Computed values

| compound | space group | case | functional | remark | result |
|---|---|---|---|---|---|
| amorphous InGaZnO4 | - | In atom (bonded to 6 O; 3.89 Å from the defect) at an O vacancy holding one H (charge -1; as H on metal; the missing O was bonded to 2 In and 2 Zn; nearest metals Zn at 1.8 Å, Zn at 2.0 Å, In at 2.1 Å, In at 2.6 Å and Zn at 3.8 Å) | LAK on r2SCAN geometries | such values missed their lab check, which had only other elements; a learned potential made the glass; it may ionize in a larger cell; metals trap two of the electrons, and in HSE06 such forms are almost never as stable as charge +1 | quadrupole coupling constant C_Q of ¹¹⁵In 283 MHz |
| rutile GeO2 | P42/mnm | substitutional Sc impurity at the Ge site | DD-RSH-CAM | a charge may not be stable; this method missed its lab check on levels | free-to-bound emission linewidth at 300 K (electron capture in charge state 0) 0.79 eV |
| a rearranged form of fluorinated α-Al2O3(1-102), with terminal F and bridging F, after replacing 1.6 O per nm² by 2 F each | - | 1.22 nm² cell | r2SCAN+rVV10 | a rebuilt layer, which a real surface needn't reach | highest occupied state of the slab's upper half relative to the vacuum level -9.34 eV; LUMO energy of the top half of the slab with respect to the vacuum level -2.84 eV |
| WC | P-6m2 | substitutional Au impurity at the C site | r2SCAN meta-GGA | - | partial charge on gold from Bader analysis -0.76 e; μ(Au) 0 μ_B; defect relaxation volume 17.2 Å3; shortest gold-tungsten distance 2.41 Å; shortest gold-carbon distance 2.85 Å |
| zinc-blende GaAs | - | complex formed by an As antisite on the Ga site and a substitutional Be impurity at the Ga site, charge -1, atom: As with 1 Be at 2.29 Å and 3 Ga at 2.45 Å, 2.3 Å from the defect | PBEsol ΔSCF on r2SCAN geometries | such values missed their lab check; one k-point can split like atoms by about 0.3 eV | As 3d binding energy shift with respect to the pristine bulk -0.39 eV |
| the reaction NiCp(NO)* → Ni(cyclo[CCHCHCHCH])(NO)* + H* on Ni/Si-terminated NiSi(111) precovered with 2.6 Si per nm² | - | 1.16 nm² cell | harmonic transition-state theory on optB88-vdW//rev-vdW-DF2 | the same calculation in rev-vdW-DF2 missed its lab check on clean surfaces' barriers; an adsorbed state may be short-lived; may be too fast, as any rise to the separated fragments isn't counted | 200 °C forward rate constant, log10(k/s⁻¹) 0.0; 300 °C forward rate constant, log10(k/s⁻¹) 2.2; 400 °C forward rate constant, log10(k/s⁻¹) 3.8 |
| interstitial H near the interface of SiO2 on 4H-SiC(1-100) | - | 1.8 Å into the 4H-SiC from interface 2, bonded to 1 Si at charge +1, bonded to 1 Si at charge -1 | TASK | one site in one model; includes a wider rearrangement of the stack; involves a charge that breaks a bond of the interface's own; the defect moves or rebonds away from this site; the same calculation in HSE06 missed its lab check | +1/0 trap level above the valence band edge of 4H-SiC 0.15 eV; 0/-1 trap level above the valence band edge of 4H-SiC 1.65 eV |
| bare Ir(111) | - | band of the symmetric C-H stretch of CH3 bonded to Ir (one mode per cell) at the reacting site after the step Pt(MeCp)Me3 → Pt(MeCp)Me2* + Me*, 1.0 nm² cell | rev-vdW-DF2 | other bonds also changed, which the equation doesn't show; the product may have lower forms | mean internuclear distance r of the bonds taking part in the stretch 1.102 Å |
| Si0.5Ge0.5(100)-2×1 with 1 ML of H (one on every dimer atom) | - | Si atom (in Cl5Si2; bonded to 2 Cl and Si, and to Si of the surface) of the adsorbed product of the step Si-H* + Si2Cl6 → Si-Si(SiCl3)Cl2* + HCl (SiCl3 = trichlorosilyl), θ = 0.82 nm⁻² | HSE06 ΔSCF on r2SCAN+rVV10 geometries | not checked against measurements; one random arrangement of the alloy; the product may have lower forms | Si 2p3/2 BE shift (reference: Si attached to Si and 3 Cl in Si2Cl6 vapor) -2.95 eV |
| HfO2 | Pca21 | complex formed by a substitutional Al impurity at the Hf site and a substitutional Sc impurity at the Hf site, charge -1, spin 1/2, about C1 symmetry, nucleus: O with 1 Sc at 2.04 Å and 2 Hf at 2.09 to 2.15 Å, 2.81 Å from the atom with the most spin | HSE06 hybrid DFT | this charge is never the stable one; the electron may be partly the host's own | integrated p spin density inside the atomic PAW sphere 0.029 electrons |
| the gas-phase insertion WCl5 + GeH2 → W(GeH2Cl)Cl4 | - | - | ωB97X-D3(BJ) | the bond is only partly broken in the product | Hirshfeld charge of the tungsten atom in the product 0.36 e; Hirshfeld charge of the germanium atom in the product 0.26 e |
| β-Si3N4(0001) with surface densities of 6.0 nm⁻² for NH2 and 6.0 nm⁻² for NH | - | band of the Hf-N stretch of NH2 bonded to Hf (mixed with the rock of NH2 bonded to Hf and Si; one mode per cell) at the reacting site after the step N-HfCl3* + NH3 → N-HfCl2(NH2)* + HCl (earlier: HfCl4 binds at N-H and loses Cl as HCl), supercell cross-section 1.5 nm² | r2SCAN+rVV10 | such values missed their lab check in r2SCAN+rVV10; the product may have lower forms; less sure, as it couples to atoms that were held | harmonic vibrational frequency 505 cm⁻¹ |
| hydroxylated bixbyite Y2O3(111), with 3.1 bridging OH per nm², after adsorbing 1.0 HCl per nm² | - | reaction HCl(g) → HCl(surface, split or whole), 1.94 nm² cell | RPBE//r2SCAN+rVV10 | not checked against measurements; a rebuilt layer, which a real surface needn't reach | mean ΔE_rxn from zero up to this coverage -1.87 eV; average reaction energy from 0.5 per nm² to this coverage -1.56 eV |
| α-cristobalite SiO2(101) terminated by 4.9 non-geminal single silanol groups per nm² | - | reaction O-Cu(hfac)* + H2O → O-Cu(OH)* + Hhfac (co-reactant's ligand exchange; following O-H* + Cu(hfac)2 → O-Cu(hfac)* + Hhfac; the grafted Cu is bonded to one O of the surface), periodic surface cell, 1.63 nm² | ωB97M-V//r2SCAN+rVV10 | r2SCAN+rVV10 missed its lab check on barriers; a higher saddle may lie on the way | barrier height referenced to the adsorbed state 1.51 eV; transition-state energy relative to the separated reactants 0.48 eV; energy barrier of the reverse surface reaction, from adsorbed products 0.15 eV; overall activation energy, largest rise from any state to a later one, with desorption included 1.97 eV |
| Al(N(CH3)2)3 adsorbed on Al/Ni-terminated NiAl(110) precovered with 1.2 iPr-dad per nm² | - | 1.64 nm² cell, iPr-dad: 1,4-diisopropyl-1,4-diazabutadiene | r2SCAN+rVV10//rev-vdW-DF2 | the same calculation in rev-vdW-DF2 missed its lab check on clean surfaces | E_ads (negative if bound) -2.41 eV; change in E_ads with respect to the pristine surface (positive = less strongly bound) 0.35 eV |
| Se-for-anion substituted P42/nmc Hf0.5Zr0.5O2, 1.56% of the anion sites | - | σ = 0, single SQS configuration, Hf16Zr16O63Se | r2SCAN+rVV10 | this method missed its lab check; the tetragonal cell is distorted, and is tetragonal only on average | energy relative to the polar orthorhombic Pca2_1 phase 53.5 meV per formula unit |
| Si+Ce co-substituted HfO2 with the tetragonal P42/nmc structure (cation-site fractions: 3.12% Si, 3.12% Ce) | - | σ = 0, single SQS configuration, Hf30SiCeO64 | r2SCAN+rVV10 | not checked against measurements; the tetragonal cell is distorted, and is tetragonal only on average | K_VRH 202 GPa; Hill-averaged shear modulus 74 GPa |
| Ru2Al3 | I4/mmm | Os2Al3-type structure, in shear on (010) along [100], other stresses relaxed | r2SCAN meta-GGA | past the first instability in r2SCAN | stored elastic energy under 35% shear deformation 587.4 meV/atom |
| the reaction SiH3CH3* → SiH2CH3* + H* on Si-terminated tetragonal WSi2(112) precovered with 4.0 N(CH3)2 per nm² | - | 1.24 nm² cell | harmonic transition-state theory on RPBE//rev-vdW-DF2 | - | log₁₀(k_−1/s⁻¹), reverse step, per site with θ = 1 for each reacting adsorbate, T = 300 °C -1.2; log10 of the reactive sticking coefficient at 300 °C, neglecting site blocking by the layer -20.4 |
| amorphous In-Ga mixed oxide with a molar In-to-Ga ratio of 2:1 | - | In atom (bonded to 5 O; 2.32 Å from the defect) at an O vacancy (charge +2; the missing O was bonded to 4 In; nearest metals In at 2.3 Å, In at 2.3 Å, In at 2.5 Å, In at 2.7 Å and Ga at 3.8 Å) | HSE06 on r2SCAN geometries | such values missed their lab check, which had only other elements; a learned potential made the glass | quadrupole coupling constant C_Q of ¹¹⁵In -236 MHz |
| clean (0001) surface of ruthenium | - | one impact of a neutral 25 eV O atom, impact along the surface normal, target point offset 0.1 Å from the highest Ru, lateral distances 0.10 Å to top Ru and 1.48 Å to subsurface Ru (2.0 Å deep), substrate temperature 0 K | r2SCAN molecular dynamics | the pseudopotentials make the closest collision's repulsion too high; one trajectory, not a mean | maximum depth d_max of O below the topmost host atom (negative above it) -1.08 Å; smallest projectile–Ru internuclear distance during the collision 1.10 Å; maximum E_recoil over all Ru atoms of the slab 11.37 eV |
| the reaction Al(N(CH3)2)(EtCp)* → Al(EtCp)* + N(CH3)2* on Al-terminated Ni2Al3(10-11) | - | - | harmonic transition-state theory on RPBE//rev-vdW-DF2 | - | 200 °C forward rate constant, log10(k/s⁻¹) 6.9; 300 °C forward rate constant, log10(k/s⁻¹) 8.0; 400 °C forward rate constant, log10(k/s⁻¹) 8.8; log₁₀(k_−1/s⁻¹), reverse step, per site with θ = 1 for each reacting adsorbate, T = 300 °C 1.2 |
| Ti adatom on a free-standing 1H-MoS2 monolayer with a single top-side S vacancy, biaxially stretched by 2% | - | - | r2SCAN+rVV10 | this method missed its lab check | E_b at the lowest-energy site, relative to the free atom (positive = bound) 5.31 eV; energy of the transition state for crossing the sheet, with the free atom as zero -1.59 eV; lowest-energy-site energy with respect to bulk titanium -0.43 eV; transition-state energy for passing through the sheet, relative to bulk Ti 3.29 eV; energy change from an adatom on the pristine sheet to the most stable site -2.69 eV; saddle-point energy for permeation through the sheet, relative to an adatom on the pristine sheet 1.03 eV |
| m-ZrO2 | - | complex formed by a substitutional Sr impurity at the Zr site and an O-site vacancy, charge +1, spin 1/2, on the O site with 3 Zr at a mean 2.09 Å, about C1 symmetry, nucleus: O with 3 Zr at 2.10 to 2.19 Å, 1 O at 2.24 Å and 1 Sr at 2.40 Å, 2.24 Å from the atom with the most spin | PBEsol on HSE06 geometries | this charge is never the stable one | ¹⁷O isotropic hyperfine coupling constant -22.0 MHz; electron–nuclear dipolar coupling constant T for ¹⁷O (A∥ = A_iso + 2T) -34.5 MHz; oxygen-17 quadrupole coupling constant (QCC) -2.75 MHz; N↑ − N↓ in the atom's Voronoi cell 0.218 electrons |